DFT results

Within r²SCAN+SOC, orthorhombic Zr4Ti2NbBi in Amm2 is found to have a density of states within about 0.4 eV of the Fermi level of 1.092 states/eV per atom and an energy of mixing from Ti6NbBi and Zr6NbBi in the Amm2 structure of 7.034 meV/atom. monoclinic MnRu15Si8 in Cm was studied in DFT (r2SCAN), where its density of states within about 0.4 eV of the Fermi level equals 0.702 states/eV per atom, its spin polarisation near the Fermi level equals -0.31 % and its largest spin moment on one atom equals 3.231 μB. BaBi2O6 in P-31m was studied in r²SCANh, where its calculated band gap equals 2.58 eV. When it is measured, the band gap is 1.93 eV (PbSb2O6 type). Within DFT (r2SCAN), an isolated sheet of UWO4F4 is found to have an ionization potential of 8.31 eV. The (100) surface of BaPdSn3 in I4mm (9.8 Å film) was studied in vdW-DF-cx (remark: doubtful: it includes the strain energy of another functional's geometry), where its surface energy equals 0.83 J/m². Within DFT (r2SCAN), the (100) facet of tetragonal Mg2HfGa5 in I4/mmm (thickness t = 6.0 Å) is found to have a surface energy of 1.03 J/m². The (001) facet of orthorhombic YPt2Ge in Pnma (thickness t = 8.3 Å) was studied in MS-PBEl (remark: doubtful: it includes the strain energy of another functional's geometry), where its surface energy equals 1.37 J/m². Within HSE12, hafnium incorporated on the yttrium sublattice in hexagonal YZr11 in P6/mmm (1/4 substitution) is found to have a density of states within about 0.4 eV of the Fermi level of 0.751 states/eV per atom. A neutral nitrogen-site vacancy (next to 3 Al) in monoclinic YGaAl2N4 in Pm (periodic cell with 32 atoms) was studied in hybrid DFT (HSE06), where its calculated widest gap near the Fermi level equals 1.098 eV, its calculated gap between filled and empty levels equals 1.016 eV, its net spin moment of the cell equals 1 μB and its largest spin moment on one atom equals 0.069 μB. The (111) facet of L12 VPd3 (thickness t = 8.9 Å) was studied in r²SCAN+rVV10, where its work function equals 4.71 eV. cubic HfPdAgAl in F-43m was studied in r²SCAN+SOC, where its density of states within about 0.4 eV of the Fermi level equals 0.379 states/eV per atom. Carbon incorporated on the nitrogen sublattice in monoclinic Ga6NP2As3 in Pm (1/4 substitution) was studied in DFT (r2SCAN), where its lattice constant a equals 6.631 Å, its lattice constant b equals 3.812 Å, its lattice constant c equals 9.378 Å, its mean distance from the doped site to its 4 nearest neighbours equals 2.059 Å and its change in volume per atom equals 0.041 %. Within optB88-vdW, antimony incorporated on the sulfur sublattice in triclinic InHS in P-1 (1/8 substitution) (remark: doubtful: it includes the strain energy of another functional's geometry) is found to have a substitution energy of 2.45 eV. A neutral cobalt-site vacancy (site 1 of 3) in orthorhombic NbCoAl in Amm2 (periodic cell with 36 atoms) was studied in vdW-DF-C09, where its density of states within about 0.4 eV of the Fermi level equals 0.984 states/eV per atom. The (100) facet of orthorhombic Nb2WTiO8 in Cmmm (thickness t = 6.8 Å) was studied in DFT (r2SCAN), where its density of states within about 0.2 eV of the Fermi level equals 0.438 states/eV per atom. orthorhombic HfTi3Au4 in Fmm2 was studied in MACE-MPA-0 (machine-learned potential), where its bulk modulus equals 130 GPa.